{"formula": "Cu5Al3", "sg": "P-6m2", "xc": "EAM (force field)", "V/N [Å³/atom]": 14.5}